DFT results

| crystal | symmetry | method | remark | theoretical band gap [eV] |
|---|---|---|---|---|
| C16H26Cl4N2O8Pt | P-1 | HSE06 hybrid DFT | - | 3.71 |
| Cs6OTe2 | Fm-3m, no. 225 | HSE06 hybrid DFT | - | 2.57 |
| NpHgBa2S6 | P21/c, no. 14 | r2SCAN+rVV10 | - | 0.76 |
| FeSbP2O8 | P21/m, no. 11 | HSE06 hybrid DFT | - | 2.92 |
| Ho2SmCeN4 | P2/m, no. 10 | HSE06 hybrid DFT | 4f levels left out | 0.00 |
| Ba3Au8 | Immm | r2SCAN meta-GGA | - | 0.00 |
| InVO8Se2 | Pm, no. 6 | GW (G0W0@r2SCAN) | - | 3.75 |
| U2PaLi3S6 | C2/m, no. 12 | HSE06 hybrid DFT | - | 0.00 |